Simulation summary

We ran RPBE on r2SCAN geometries on Ni at a substitutional site in tantalum (P42/mnm) (energetically preferred site among the inequivalent ones) (remark: not checked against measurements) and found that its dissolution energy of Ni, referenced to bulk Ni is -0.36 eV.
We ran PBEsol on HSE06 geometries on N on O's site next to Nb on Hf's site in monoclinic HfO2 (P21/c) (charge +1, spin 1/2, on the O site with 3 Hf at a mean 2.08 Å, about C1 symmetry, nucleus: O with 1 Nb at 1.92 Å and 2 Hf at 2.15 to 2.23 Å, 2.65 Å from the atom with the most spin) (remark: this charge is never the stable one) and found that its ¹⁷O isotropic hyperfine coupling constant is -11.4 MHz, its axial component of the ¹⁷O hyperfine tensor, (A∥ − A_iso)/2 is -13.4 MHz, its ¹⁷O quadrupole coupling constant is -1.33 MHz and its Voronoi spin population of the atom is 0.085 electrons.
When Ni on B's site in cubic BAs (F-43m) (net spin 2 μB at charge -1 and 1 μB at charge -2) is calculated with HISS, the configuration coordinate displacement ΔQ for the -1/-2 transition is 1.68 amu^½ Å and the largest single-atom relaxation between charge states -1 and -2 is 0.11 angstrom.
When adsorbed NH2 on the Al/Ru-terminated (110) surface of RuAl (periodic surface cell of 1.01 square nanometres) is calculated with rev-vdW-DF2 (remark: lies above a mixture of thinner and denser layers in rev-vdW-DF2), the WF at 12.8 per nm² is 2.54 eV and the average QTAIM (Bader) charge per adsorbate at 12.8 nm⁻² is -0.56 e.